Compound & Case & Functional & Remark & Dopant or impurity segregation energy, bulk Ir substitutional site as zero (negative if trapped) [eV] \\
\hline
fcc Ir Σ9 (114)[1-10] symmetrical tilt grain boundary with W impurity & Ir substitutional site, 3.1 Å off the boundary plane, 1 solute/1.25 nm² & r²SCAN & this method missed its lab check & -0.08 \\